Relaxed structures from a DFT study of SiH3Cl adsorbed on Ni/Si-terminated NiSi(111) precovered with 0.6 iPr-dad per nm²

They can include metastable forms and reference structures, such as a clean host or a free molecule. Learned potentials proposed many of the starting structures, and made any amorphous part.

A slab (C8ClH19N2Ni56Si65), relaxed in rev-vdW-DF2 with the first 68 atoms held:
151
Lattice="12.7812 0 0 -2.3901 12.0786 0 0 0 27.5" pbc="T T F"
Si 12.391 1.375 6
Si 5.402 4.395 6
Si 11.195 7.415 6
Si 4.207 10.434 6
Ni 7.761 0.351 6.214
Ni 0.773 3.371 6.214
Ni 6.566 6.391 6.214
Ni -0.422 9.41 6.214
Si 2.795 2.331 6.349
Si 8.588 5.351 6.349
Si 1.6 8.37 6.349
Si 7.393 11.39 6.349
Si 8.068 2.721 6.425
Si 1.08 5.741 6.425
Si 6.873 8.76 6.425
Si -0.115 11.78 6.425
Ni 10.09 1.681 6.56
Ni 3.102 4.701 6.56
Ni 8.895 7.721 6.56
Ni 1.907 10.74 6.56
Si 5.46 0.657 6.774
Si 11.253 3.677 6.774
Si 4.265 6.697 6.774
Si 10.058 9.716 6.774
Ni 4.741 2.824 7.511
Ni 10.534 5.844 7.511
Ni 3.546 8.863 7.511
Ni 9.339 11.883 7.511
Ni 1.213 1.257 7.78
Ni 7.007 4.277 7.78
Ni 0.018 7.296 7.78
Ni 5.811 10.316 7.78
Si 7.483 0.404 8.517
Si 0.494 3.424 8.517
Si 6.288 6.443 8.517
Si -0.701 9.463 8.517
Ni 8.646 2.4 8.731
Ni 1.658 5.42 8.731
Ni 7.451 8.439 8.731
Ni 0.463 11.459 8.731
Si 10.668 1.36 8.866
Si 3.16 1.75 8.942
Si 3.68 4.379 8.866
Si 8.953 4.77 8.942
Si 9.473 7.399 8.866
Si 1.965 7.789 8.942
Si 2.485 10.419 8.866
Si 7.758 10.809 8.942
Ni 5.182 0.71 9.077
Ni 10.975 3.73 9.077
Ni 3.987 6.749 9.077
Ni 9.78 9.769 9.077
Si 6.345 2.706 9.291
Si -0.643 5.725 9.291
Si 5.15 8.745 9.291
Si -1.838 11.765 9.291
Ni -0.167 1.853 10.028
Ni 5.627 4.873 10.028
Ni -1.362 7.892 10.028
Ni 4.432 10.912 10.028
Ni 9.087 0.286 10.296
Ni 2.099 3.305 10.296
Ni 7.892 6.325 10.296
Ni 0.903 9.345 10.296
Si 8.368 2.453 11.033
Si 1.38 5.472 11.033
Si 7.173 8.492 11.033
Si 0.185 11.512 11.033
Ni 3.726 1.415 11.207
Ni 9.522 4.442 11.245
Ni 8.337 10.489 11.229
Ni 2.534 7.49 11.262
Si 5.762 0.375 11.395
Si 11.533 3.375 11.402
Si 4.556 6.421 11.405
Si 9.829 6.809 11.432
Si 10.34 9.44 11.405
Si 11.03 0.761 11.453
Si 4.035 3.804 11.481
Si 2.85 9.852 11.452
Ni 6.041 2.74 11.59
Ni -0.925 5.742 11.574
Ni 4.864 8.796 11.587
Ni -2.1 11.802 11.587
Si 0.252 7.744 11.741
Si 1.451 1.742 11.816
Si 7.225 4.746 11.798
Si 6.052 10.789 11.79
Ni 7.702 0.895 12.542
Ni 0.7 3.9 12.546
Ni 6.488 6.931 12.537
Ni -0.581 9.97 12.696
Ni 2.973 5.385 12.837
Ni 8.742 8.317 12.837
Ni 1.767 11.402 12.82
Ni 9.942 2.288 12.853
Si 3.716 1.47 13.553
Si 9.167 4.326 13.638
Ni 10.301 6.402 13.636
Si 8.011 10.376 13.618
Ni 11.517 0.403 13.665
Si 2.255 7.432 13.678
Ni 3.302 9.529 13.686
Ni 4.562 3.568 13.752
Ni -0.088 7.53 13.905
Si 6.506 2.385 13.957
Si 11.839 2.844 14.001
Ni 6.851 4.655 14.002
Si -0.575 5.291 13.98
Si 4.924 5.913 14.041
Si 5.247 8.403 13.955
Si 10.704 8.649 13.98
Ni 5.643 10.666 13.974
Si 3.73 11.924 13.974
Ni 1.007 1.725 14.106
Si -1.67 11.499 14.054
Si 2.342 3.603 14.174
Si 8.102 6.544 14.227
Si 1.078 9.594 14.217
Si 9.303 0.472 14.251
H 1.998 0.561 14.519
N 10.74 9.248 15.62
C -1.586 10.6 15.864
N 0.854 10.213 15.969
H 2.926 10.183 16.058
Si 0.905 2.525 16.28
H 9.838 7.539 16.326
H 8.096 9.326 16.356
C -0.248 10.77 16.419
H 10.48 11.178 16.47
H 0.602 3.962 16.595
H 4.53 0.43 16.716
C 10.094 8.534 16.739
C 2.106 10.327 16.785
H 2.134 2.141 17.058
C 8.795 9.202 17.198
H 2.042 8.202 17.26
H -0.145 11.468 17.259
Cl 12.191 1.486 17.42
C 2.292 11.691 17.439
H -0.802 7.802 17.542
H 8.976 10.192 17.645
C 2.152 9.167 17.777
H 3.325 11.76 17.81
C 11.072 8.315 17.893
H 8.304 8.577 17.959
H 3.119 9.169 18.301
H 1.623 11.85 18.298
H -1.418 9.274 18.354
H 1.349 9.257 18.524
H 10.603 7.702 18.676

A slab (C8ClH19N2Ni56Si65), relaxed in rev-vdW-DF2 with the first 68 atoms held:
151
Lattice="12.7812 0 0 -2.3901 12.0786 0 0 0 27.5" pbc="T T F"
Si 12.391 1.375 6
Si 5.402 4.395 6
Si 11.195 7.415 6
Si 4.207 10.434 6
Ni 7.761 0.351 6.214
Ni 0.773 3.371 6.214
Ni 6.566 6.391 6.214
Ni -0.422 9.41 6.214
Si 2.795 2.331 6.349
Si 8.588 5.351 6.349
Si 1.6 8.37 6.349
Si 7.393 11.39 6.349
Si 8.068 2.721 6.425
Si 1.08 5.741 6.425
Si 6.873 8.76 6.425
Si -0.115 11.78 6.425
Ni 10.09 1.681 6.56
Ni 3.102 4.701 6.56
Ni 8.895 7.721 6.56
Ni 1.907 10.74 6.56
Si 5.46 0.657 6.774
Si 11.253 3.677 6.774
Si 4.265 6.697 6.774
Si 10.058 9.716 6.774
Ni 4.741 2.824 7.511
Ni 10.534 5.844 7.511
Ni 3.546 8.863 7.511
Ni 9.339 11.883 7.511
Ni 1.213 1.257 7.78
Ni 7.007 4.277 7.78
Ni 0.018 7.296 7.78
Ni 5.811 10.316 7.78
Si 7.483 0.404 8.517
Si 0.494 3.424 8.517
Si 6.288 6.443 8.517
Si -0.701 9.463 8.517
Ni 8.646 2.4 8.731
Ni 1.658 5.42 8.731
Ni 7.451 8.439 8.731
Ni 0.463 11.459 8.731
Si 10.668 1.36 8.866
Si 3.16 1.75 8.942
Si 3.68 4.379 8.866
Si 8.953 4.77 8.942
Si 9.473 7.399 8.866
Si 1.965 7.789 8.942
Si 2.485 10.419 8.866
Si 7.758 10.809 8.942
Ni 5.182 0.71 9.077
Ni 10.975 3.73 9.077
Ni 3.987 6.749 9.077
Ni 9.78 9.769 9.077
Si 6.345 2.706 9.291
Si -0.643 5.725 9.291
Si 5.15 8.745 9.291
Si -1.838 11.765 9.291
Ni -0.167 1.853 10.028
Ni 5.627 4.873 10.028
Ni -1.362 7.892 10.028
Ni 4.432 10.912 10.028
Ni 9.087 0.286 10.296
Ni 2.099 3.305 10.296
Ni 7.892 6.325 10.296
Ni 0.903 9.345 10.296
Si 8.368 2.453 11.033
Si 1.38 5.472 11.033
Si 7.173 8.492 11.033
Si 0.185 11.512 11.033
Ni 3.74 1.418 11.216
Ni 9.519 4.439 11.231
Ni 2.534 7.461 11.237
Ni 8.33 10.509 11.258
Si 5.744 0.373 11.413
Si 11.54 3.391 11.409
Si 4.543 6.389 11.417
Si 10.339 9.426 11.411
Si 2.839 9.828 11.444
Si 11.03 0.792 11.454
Si 4.041 3.766 11.49
Si 9.822 6.811 11.487
Ni 6.072 2.73 11.577
Ni -0.936 5.76 11.57
Ni 4.864 8.766 11.579
Ni -2.128 11.809 11.572
Si 6.05 10.76 11.735
Si 1.46 1.723 11.788
Si 7.233 4.757 11.778
Si 0.242 7.76 11.794
Ni 0.703 3.906 12.543
Ni 6.483 6.929 12.535
Ni -0.503 9.947 12.537
Ni 7.622 0.903 12.68
Ni 9.93 2.333 12.847
Ni 2.95 5.309 12.85
Ni 8.748 8.375 12.853
Ni 1.76 11.349 12.851
Si 3.445 1.347 13.612
Si 9.18 4.397 13.627
Si 2.192 7.345 13.639
Ni 11.494 0.446 13.675
Ni 4.575 3.449 13.725
Ni 10.307 6.492 13.714
Ni 3.309 9.448 13.661
Si 8.052 10.422 13.675
Si -0.541 5.36 13.938
Ni 5.696 10.527 13.897
Si -1.723 11.42 13.922
Ni 1.054 1.61 13.97
Si 6.66 2.529 14.022
Si 11.897 2.833 13.967
Ni 6.858 4.745 13.969
Si 4.878 5.834 14.029
Ni -0.155 7.637 13.994
Si 5.186 8.286 13.981
Si 10.7 8.875 14.008
Si 3.735 11.712 13.99
Si 9.273 0.484 14.205
Si 2.328 3.495 14.243
Si 1.107 9.533 14.2
Si 8.099 6.616 14.255
N 6.144 0.301 15.609
C 6.696 1.617 15.847
N 9.097 1.073 15.971
H 11.163 0.916 16.056
H 2.675 10.771 16.302
C 8.035 1.702 16.415
H 6.012 2.247 16.438
H 3.556 0.68 16.461
H -0.541 10.613 16.511
C 3.065 11.714 16.733
C 10.354 1.092 16.788
H 10.53 3.267 16.765
H 10.169 9.384 17.023
H 7.773 11.044 17.22
C 4.264 0.435 17.267
H 8.181 2.393 17.255
Si -1.207 9.652 17.434
H 4.877 10.737 17.439
C 10.625 2.427 17.471
H -0.428 8.396 17.579
H 4.581 1.374 17.747
H 11.659 2.419 17.846
C 4.049 11.34 17.842
C 7.936 11.991 17.757
H 1.339 11.926 18.027
H 6.859 0.163 18.319
H 9.966 2.607 18.335
H 8.897 11.926 18.289
H 9.524 0.034 18.501
H 3.538 10.76 18.625
Cl -1.275 10.583 19.306

A slab (C8ClH19N2Ni56Si65), relaxed in rev-vdW-DF2 with the first 68 atoms held:
151
Lattice="12.7812 0 0 -2.3901 12.0786 0 0 0 27.5" pbc="T T F"
Si 12.391 1.375 6
Si 5.402 4.395 6
Si 11.195 7.415 6
Si 4.207 10.434 6
Ni 7.761 0.351 6.214
Ni 0.773 3.371 6.214
Ni 6.566 6.391 6.214
Ni -0.422 9.41 6.214
Si 2.795 2.331 6.349
Si 8.588 5.351 6.349
Si 1.6 8.37 6.349
Si 7.393 11.39 6.349
Si 8.068 2.721 6.425
Si 1.08 5.741 6.425
Si 6.873 8.76 6.425
Si -0.115 11.78 6.425
Ni 10.09 1.681 6.56
Ni 3.102 4.701 6.56
Ni 8.895 7.721 6.56
Ni 1.907 10.74 6.56
Si 5.46 0.657 6.774
Si 11.253 3.677 6.774
Si 4.265 6.697 6.774
Si 10.058 9.716 6.774
Ni 4.741 2.824 7.511
Ni 10.534 5.844 7.511
Ni 3.546 8.863 7.511
Ni 9.339 11.883 7.511
Ni 1.213 1.257 7.78
Ni 7.007 4.277 7.78
Ni 0.018 7.296 7.78
Ni 5.811 10.316 7.78
Si 7.483 0.404 8.517
Si 0.494 3.424 8.517
Si 6.288 6.443 8.517
Si -0.701 9.463 8.517
Ni 8.646 2.4 8.731
Ni 1.658 5.42 8.731
Ni 7.451 8.439 8.731
Ni 0.463 11.459 8.731
Si 10.668 1.36 8.866
Si 3.16 1.75 8.942
Si 3.68 4.379 8.866
Si 8.953 4.77 8.942
Si 9.473 7.399 8.866
Si 1.965 7.789 8.942
Si 2.485 10.419 8.866
Si 7.758 10.809 8.942
Ni 5.182 0.71 9.077
Ni 10.975 3.73 9.077
Ni 3.987 6.749 9.077
Ni 9.78 9.769 9.077
Si 6.345 2.706 9.291
Si -0.643 5.725 9.291
Si 5.15 8.745 9.291
Si -1.838 11.765 9.291
Ni -0.167 1.853 10.028
Ni 5.627 4.873 10.028
Ni -1.362 7.892 10.028
Ni 4.432 10.912 10.028
Ni 9.087 0.286 10.296
Ni 2.099 3.305 10.296
Ni 7.892 6.325 10.296
Ni 0.903 9.345 10.296
Si 8.368 2.453 11.033
Si 1.38 5.472 11.033
Si 7.173 8.492 11.033
Si 0.185 11.512 11.033
Ni 3.728 1.421 11.225
Ni 9.516 4.442 11.233
Ni 8.336 10.487 11.225
Ni 2.54 7.484 11.259
Si 5.774 0.372 11.383
Si 11.53 3.377 11.393
Si 4.564 6.423 11.411
Si 9.823 6.815 11.443
Si 10.345 9.443 11.405
Si 2.856 9.842 11.441
Si 11.028 0.76 11.467
Si 4.042 3.819 11.467
Ni 6.032 2.73 11.6
Ni -0.931 5.748 11.575
Ni 4.868 8.797 11.586
Ni -2.102 11.8 11.592
Si 0.256 7.742 11.735
Si 1.443 1.737 11.824
Si 7.222 4.749 11.805
Si 6.053 10.794 11.793
Ni 0.695 3.902 12.539
Ni 6.499 6.944 12.539
Ni 7.703 0.905 12.567
Ni -0.582 9.983 12.697
Ni 9.934 2.302 12.843
Ni 8.751 8.347 12.841
Ni 1.754 11.378 12.79
Ni 2.982 5.38 12.851
Si 4.08 1.48 13.549
Si 9.197 4.372 13.622
Si 8.019 10.407 13.613
Ni 11.531 0.424 13.686
Ni 10.312 6.448 13.653
Si 2.25 7.425 13.67
Ni 3.307 9.529 13.673
Ni 4.618 3.634 13.764
Ni -0.096 7.542 13.897
Si 6.603 2.455 13.956
Si 11.806 2.881 13.994
Si 2.402 3.487 14.046
Ni 6.884 4.718 14.018
Si -0.577 5.31 13.973
Si 5.268 8.425 13.955
Si 10.711 8.694 14.005
Ni 5.65 10.688 13.98
Si 3.721 11.907 13.966
Ni 0.955 1.777 14.134
Si 4.936 5.957 14.058
Si -1.609 11.553 14.07
Si 8.118 6.6 14.242
Si 1.08 9.576 14.194
Si 9.321 0.495 14.272
H 1.993 0.603 14.462
N 10.71 9.336 15.631
C -1.527 10.659 15.875
H 2.947 9.907 16.049
N 0.888 10.119 15.969
Si 0.858 2.542 16.293
H 9.707 7.679 16.321
H 8.082 9.57 16.382
C -0.177 10.716 16.45
H -2.202 11.264 16.504
H 0.595 3.995 16.578
C 10.029 8.65 16.745
C 2.142 10.052 16.792
H 4.806 0.132 16.914
H -0.129 1.769 17.122
H 1.874 7.905 17.069
C 8.774 9.388 17.219
H -0.033 11.343 17.339
Cl 2.658 2.139 17.376
H -0.922 7.777 17.529
C 2.449 11.325 17.566
C 2.083 8.804 17.67
H 9.016 10.357 17.684
C 10.993 8.35 17.891
H 8.248 8.783 17.972
H 3.466 11.24 17.975
H 3.051 8.664 18.172
H 1.3 8.9 18.438
H -1.425 9.281 18.36
H 1.765 11.49 18.412
H 10.486 7.764 18.672

A slab (C8ClH19N2Ni56Si65), relaxed in rev-vdW-DF2 with the first 68 atoms held:
151
Lattice="12.7812 0 0 -2.3901 12.0786 0 0 0 27.5" pbc="T T F"
Si 12.391 1.375 6
Si 5.402 4.395 6
Si 11.195 7.415 6
Si 4.207 10.434 6
Ni 7.761 0.351 6.214
Ni 0.773 3.371 6.214
Ni 6.566 6.391 6.214
Ni -0.422 9.41 6.214
Si 2.795 2.331 6.349
Si 8.588 5.351 6.349
Si 1.6 8.37 6.349
Si 7.393 11.39 6.349
Si 8.068 2.721 6.425
Si 1.08 5.741 6.425
Si 6.873 8.76 6.425
Si -0.115 11.78 6.425
Ni 10.09 1.681 6.56
Ni 3.102 4.701 6.56
Ni 8.895 7.721 6.56
Ni 1.907 10.74 6.56
Si 5.46 0.657 6.774
Si 11.253 3.677 6.774
Si 4.265 6.697 6.774
Si 10.058 9.716 6.774
Ni 4.741 2.824 7.511
Ni 10.534 5.844 7.511
Ni 3.546 8.863 7.511
Ni 9.339 11.883 7.511
Ni 1.213 1.257 7.78
Ni 7.007 4.277 7.78
Ni 0.018 7.296 7.78
Ni 5.811 10.316 7.78
Si 7.483 0.404 8.517
Si 0.494 3.424 8.517
Si 6.288 6.443 8.517
Si -0.701 9.463 8.517
Ni 8.646 2.4 8.731
Ni 1.658 5.42 8.731
Ni 7.451 8.439 8.731
Ni 0.463 11.459 8.731
Si 10.668 1.36 8.866
Si 3.16 1.75 8.942
Si 3.68 4.379 8.866
Si 8.953 4.77 8.942
Si 9.473 7.399 8.866
Si 1.965 7.789 8.942
Si 2.485 10.419 8.866
Si 7.758 10.809 8.942
Ni 5.182 0.71 9.077
Ni 10.975 3.73 9.077
Ni 3.987 6.749 9.077
Ni 9.78 9.769 9.077
Si 6.345 2.706 9.291
Si -0.643 5.725 9.291
Si 5.15 8.745 9.291
Si -1.838 11.765 9.291
Ni -0.167 1.853 10.028
Ni 5.627 4.873 10.028
Ni -1.362 7.892 10.028
Ni 4.432 10.912 10.028
Ni 9.087 0.286 10.296
Ni 2.099 3.305 10.296
Ni 7.892 6.325 10.296
Ni 0.903 9.345 10.296
Si 8.368 2.453 11.033
Si 1.38 5.472 11.033
Si 7.173 8.492 11.033
Si 0.185 11.512 11.033
Ni 9.534 4.442 11.219
Ni 2.531 7.459 11.23
Ni 8.329 10.477 11.228
Ni 3.732 1.449 11.258
Si 5.739 0.366 11.412
Si 11.023 0.764 11.443
Si 11.537 3.394 11.411
Si 4.552 6.41 11.41
Si 10.336 9.408 11.417
Si 4.044 3.811 11.455
Si 9.836 6.791 11.484
Si 2.832 9.83 11.492
Ni 6.059 2.748 11.582
Ni -0.917 5.75 11.576
Ni 4.856 8.781 11.569
Ni -2.123 11.784 11.579
Si 1.452 1.701 11.734
Si 7.252 4.74 11.784
Si 0.246 7.776 11.779
Si 6.036 10.781 11.79
Ni 7.678 0.881 12.533
Ni 6.494 6.929 12.548
Ni -0.506 9.947 12.536
Ni 0.635 3.922 12.679
Ni 9.942 2.281 12.843
Ni 2.943 5.353 12.845
Ni 8.745 8.331 12.851
Ni 1.76 11.396 12.856
Si 9.236 4.346 13.616
Si 2.195 7.418 13.627
Si 7.981 10.373 13.621
Ni 11.486 0.387 13.661
Si 3.452 1.365 13.673
Ni 4.506 3.462 13.676
Ni 10.367 6.458 13.72
Ni 3.314 9.521 13.726
Ni 1.1 1.462 13.896
Si 6.46 2.348 13.948
Si 5.242 8.381 13.937
Si 11.919 2.645 13.977
Ni 6.844 4.62 13.966
Si -0.335 5.539 14.023
Si 4.909 5.851 13.967
Ni -0.132 7.755 13.969
Si 10.672 8.85 14.034
Ni 5.639 10.655 13.984
Si -1.812 11.3 13.985
Si 3.716 11.9 14.025
Si 9.277 0.485 14.229
Si 2.284 3.506 14.206
Si 8.129 6.496 14.2
Si 1.103 9.632 14.255
N 11.953 3.291 15.605
C -0.305 4.615 15.853
H 4.174 4.013 16.036
N 2.105 4.11 15.967
H 10.956 1.629 16.284
H 9.334 3.518 16.401
C 1.034 4.728 16.41
H -1.001 5.235 16.441
H 8.708 9.95 16.416
C 11.285 2.593 16.72
C 3.365 4.165 16.773
H 3.486 6.344 16.757
H 3.236 2.032 17.194
C 10.037 3.321 17.225
H 1.174 5.439 17.234
Cl 6.906 7.816 17.234
H 6.584 10.708 17.402
H 0.35 1.712 17.46
C 3.606 5.504 17.459
Si 7.695 9.725 17.483
C 3.382 2.979 17.735
H 10.284 4.281 17.706
C 12.268 2.275 17.847
H 4.642 5.525 17.827
H 9.52 2.701 17.972
H 4.354 2.936 18.249
H -0.145 3.197 18.327
H 2.949 5.665 18.328
H 2.588 3.074 18.493
H 11.774 1.673 18.625
H 8.335 9.763 18.827

A slab (C8ClH19N2Ni56Si65), relaxed in rev-vdW-DF2 with the first 68 atoms held:
151
Lattice="12.7812 0 0 -2.3901 12.0786 0 0 0 27.5" pbc="T T F"
Si 12.391 1.375 6
Si 5.402 4.395 6
Si 11.195 7.415 6
Si 4.207 10.434 6
Ni 7.761 0.351 6.214
Ni 0.773 3.371 6.214
Ni 6.566 6.391 6.214
Ni -0.422 9.41 6.214
Si 2.795 2.331 6.349
Si 8.588 5.351 6.349
Si 1.6 8.37 6.349
Si 7.393 11.39 6.349
Si 8.068 2.721 6.425
Si 1.08 5.741 6.425
Si 6.873 8.76 6.425
Si -0.115 11.78 6.425
Ni 10.09 1.681 6.56
Ni 3.102 4.701 6.56
Ni 8.895 7.721 6.56
Ni 1.907 10.74 6.56
Si 5.46 0.657 6.774
Si 11.253 3.677 6.774
Si 4.265 6.697 6.774
Si 10.058 9.716 6.774
Ni 4.741 2.824 7.511
Ni 10.534 5.844 7.511
Ni 3.546 8.863 7.511
Ni 9.339 11.883 7.511
Ni 1.213 1.257 7.78
Ni 7.007 4.277 7.78
Ni 0.018 7.296 7.78
Ni 5.811 10.316 7.78
Si 7.483 0.404 8.517
Si 0.494 3.424 8.517
Si 6.288 6.443 8.517
Si -0.701 9.463 8.517
Ni 8.646 2.4 8.731
Ni 1.658 5.42 8.731
Ni 7.451 8.439 8.731
Ni 0.463 11.459 8.731
Si 10.668 1.36 8.866
Si 3.16 1.75 8.942
Si 3.68 4.379 8.866
Si 8.953 4.77 8.942
Si 9.473 7.399 8.866
Si 1.965 7.789 8.942
Si 2.485 10.419 8.866
Si 7.758 10.809 8.942
Ni 5.182 0.71 9.077
Ni 10.975 3.73 9.077
Ni 3.987 6.749 9.077
Ni 9.78 9.769 9.077
Si 6.345 2.706 9.291
Si -0.643 5.725 9.291
Si 5.15 8.745 9.291
Si -1.838 11.765 9.291
Ni -0.167 1.853 10.028
Ni 5.627 4.873 10.028
Ni -1.362 7.892 10.028
Ni 4.432 10.912 10.028
Ni 9.087 0.286 10.296
Ni 2.099 3.305 10.296
Ni 7.892 6.325 10.296
Ni 0.903 9.345 10.296
Si 8.368 2.453 11.033
Si 1.38 5.472 11.033
Si 7.173 8.492 11.033
Si 0.185 11.512 11.033
Ni 3.727 1.419 11.229
Ni 9.524 4.438 11.23
Ni 8.339 10.48 11.216
Ni 2.536 7.489 11.259
Si 5.749 0.372 11.408
Si 11.531 3.369 11.416
Si 4.544 6.406 11.412
Si 9.828 6.805 11.442
Si 10.343 9.434 11.41
Si 11.029 0.75 11.487
Si 4.027 3.791 11.493
Si 2.849 9.85 11.454
Ni 6.05 2.741 11.567
Ni -0.927 5.745 11.578
Ni 4.864 8.788 11.582
Ni -2.112 11.79 11.575
Si 0.256 7.741 11.737
Si 1.442 1.736 11.778
Si 7.231 4.742 11.79
Si 6.058 10.781 11.786
Ni 7.693 0.89 12.548
Ni 0.69 3.907 12.535
Ni 6.483 6.921 12.534
Ni -0.561 9.963 12.681
Ni 8.747 8.322 12.844
Ni 1.75 11.394 12.843
Ni 9.939 2.29 12.856
Ni 2.954 5.357 12.857
Si 3.391 1.38 13.625
Si 9.174 4.332 13.623
Si 8.044 10.393 13.612
Ni 11.56 0.42 13.72
Ni 4.51 3.481 13.725
Ni 10.293 6.424 13.656
Si 2.259 7.408 13.675
Ni 3.312 9.504 13.676
Si 6.441 2.345 13.932
Ni -0.091 7.507 13.9
Ni 1.066 1.712 13.97
Si 11.873 2.811 14.023
Ni 6.833 4.619 13.982
Si -0.61 5.266 13.985
Si 4.91 5.862 14.025
Si 5.263 8.387 13.95
Si 10.724 8.682 13.975
Ni 5.652 10.659 13.966
Si -1.541 11.573 14.026
Si 3.718 11.892 13.96
Si 9.32 0.461 14.226
Si 8.085 6.524 14.231
Si 1.091 9.554 14.211
Si 2.299 3.591 14.257
N 10.778 9.31 15.608
C -1.507 10.644 15.856
H 2.98 10.112 16.03
N 0.909 10.178 15.967
H 9.865 7.606 16.305
H 8.133 9.389 16.362
C -0.17 10.786 16.406
H -2.215 11.253 16.444
H 9.523 4.298 16.541
H 4.637 0.38 16.672
C 10.132 8.595 16.727
C 2.172 10.28 16.765
H 10.705 2.174 16.919
C 8.839 9.264 17.197
H -0.038 11.512 17.217
Cl 7.83 2.061 17.326
H 2.083 8.162 17.266
Si 9.635 3.088 17.401
C 2.396 11.646 17.401
H -0.767 7.838 17.51
H 9.025 10.254 17.644
C 2.213 9.132 17.771
H 3.436 11.7 17.752
C 11.113 8.353 17.874
H 8.352 8.641 17.963
H 3.186 9.126 18.282
H -1.363 9.302 18.346
H 1.747 11.825 18.272
H 1.42 9.242 18.527
H 10.642 7.733 18.652
H 9.872 3.473 18.82

A slab (C8ClH19N2Ni56Si65), relaxed in rev-vdW-DF2 with the first 68 atoms held:
151
Lattice="12.7812 0 0 -2.3901 12.0786 0 0 0 30" pbc="T T F"
Si 12.391 1.375 6
Si 5.402 4.395 6
Si 11.195 7.415 6
Si 4.207 10.434 6
Ni 7.761 0.351 6.214
Ni 0.773 3.371 6.214
Ni 6.566 6.391 6.214
Ni -0.422 9.41 6.214
Si 2.795 2.331 6.349
Si 8.588 5.351 6.349
Si 1.6 8.37 6.349
Si 7.393 11.39 6.349
Si 8.068 2.721 6.425
Si 1.08 5.741 6.425
Si 6.873 8.76 6.425
Si -0.115 11.78 6.425
Ni 10.09 1.681 6.56
Ni 3.102 4.701 6.56
Ni 8.895 7.721 6.56
Ni 1.907 10.74 6.56
Si 5.46 0.657 6.774
Si 11.253 3.677 6.774
Si 4.265 6.697 6.774
Si 10.058 9.716 6.774
Ni 4.741 2.824 7.511
Ni 10.534 5.844 7.511
Ni 3.546 8.863 7.511
Ni 9.339 11.883 7.511
Ni 1.213 1.257 7.78
Ni 7.007 4.277 7.78
Ni 0.018 7.296 7.78
Ni 5.811 10.316 7.78
Si 7.483 0.404 8.517
Si 0.494 3.424 8.517
Si 6.288 6.443 8.517
Si -0.701 9.463 8.517
Ni 8.646 2.4 8.731
Ni 1.658 5.42 8.731
Ni 7.451 8.439 8.731
Ni 0.463 11.459 8.731
Si 10.668 1.36 8.866
Si 3.16 1.75 8.942
Si 3.68 4.379 8.866
Si 8.953 4.77 8.942
Si 9.473 7.399 8.866
Si 1.965 7.789 8.942
Si 2.485 10.419 8.866
Si 7.758 10.809 8.942
Ni 5.182 0.71 9.077
Ni 10.975 3.73 9.077
Ni 3.987 6.749 9.077
Ni 9.78 9.769 9.077
Si 6.345 2.706 9.291
Si -0.643 5.725 9.291
Si 5.15 8.745 9.291
Si -1.838 11.765 9.291
Ni -0.167 1.853 10.028
Ni 5.627 4.873 10.028
Ni -1.362 7.892 10.028
Ni 4.432 10.912 10.028
Ni 9.087 0.286 10.296
Ni 2.099 3.305 10.296
Ni 7.892 6.325 10.296
Ni 0.903 9.345 10.296
Si 8.368 2.453 11.033
Si 1.38 5.472 11.033
Si 7.173 8.492 11.033
Si 0.185 11.512 11.033
Ni 3.725 1.42 11.23
Ni 9.523 4.44 11.234
Ni 8.338 10.478 11.217
Ni 2.537 7.489 11.257
Si 5.746 0.372 11.407
Si 11.53 3.368 11.417
Si 4.543 6.405 11.413
Si 9.826 6.807 11.443
Si 10.342 9.433 11.411
Si 11.03 0.75 11.487
Si 4.028 3.791 11.491
Si 2.849 9.85 11.452
Ni 6.051 2.741 11.571
Ni -0.929 5.746 11.578
Ni 4.863 8.787 11.579
Ni -2.112 11.789 11.576
Si 0.258 7.739 11.732
Si 1.441 1.736 11.78
Si 7.231 4.742 11.795
Si 6.058 10.781 11.789
Ni 7.69 0.886 12.54
Ni 0.689 3.907 12.534
Ni 6.482 6.922 12.531
Ni -0.561 9.962 12.676
Ni 8.747 8.326 12.846
Ni 1.748 11.391 12.842
Ni 9.938 2.29 12.851
Ni 2.955 5.356 12.855
Si 3.391 1.376 13.63
Si 9.176 4.332 13.633
Si 8.042 10.401 13.615
Ni 11.559 0.425 13.725
Ni 4.512 3.479 13.725
Ni 10.29 6.427 13.659
Si 2.263 7.404 13.672
Ni 3.313 9.505 13.673
Si 6.444 2.341 13.94
Ni -0.094 7.502 13.893
Si 5.264 8.389 13.949
Ni 1.064 1.719 13.972
Si 11.867 2.811 14.031
Ni 6.834 4.617 13.99
Si -0.615 5.262 13.979
Si 4.91 5.864 14.028
Si 10.727 8.686 13.976
Ni 5.651 10.663 13.972
Si -1.533 11.581 14.024
Si 3.714 11.893 13.963
Si 9.313 0.473 14.235
Si 8.082 6.526 14.224
Si 1.089 9.544 14.201
Si 2.303 3.591 14.251
N 10.758 9.335 15.601
C -1.494 10.657 15.851
N 0.912 10.144 15.965
H 2.984 10.079 16.023
H 9.723 7.69 16.271
C -0.156 10.764 16.409
H -2.188 11.274 16.443
H 8.203 9.686 16.484
C 10.102 8.63 16.719
H 4.649 0.294 16.821
C 2.176 10.193 16.767
H 2.127 8.043 17.105
H -0.015 11.472 17.235
C 8.899 9.391 17.284
H -0.851 7.657 17.378
C 2.397 11.513 17.496
C 2.214 8.973 17.687
C 11.109 8.254 17.803
H 9.206 10.296 17.834
H 3.435 11.536 17.858
H 8.356 8.745 17.99
H 3.173 8.952 18.226
H -1.246 9.154 18.274
H 1.397 9.009 18.423
H 1.739 11.629 18.371
H 10.619 7.666 18.595
H 2.37 1.874 20.226
Cl -0.489 11.092 20.385
Si 2.325 0.835 21.287
H 3.642 0.716 21.965
H 1.246 1.12 22.265
